crystal  space group  functional  result
Cu6Si  R-3m  r2SCAN meta-GGA  minimum Cu–Cu interatomic distance 2.43 angstrom; nearest-neighbour Cu–Si distance 2.43 angstrom
C26H20B2Br2N4O4  P-1  r2SCAN+rVV10  nearest-neighbour H–O distance 0.98 angstrom; nearest-neighbour C–H distance 1.08 angstrom; nearest-neighbour C–N distance 1.33 angstrom; nearest-neighbour B–O distance 1.36 angstrom; minimum C–C interatomic distance 1.36 angstrom; nearest-neighbour C–Br distance 1.91 angstrom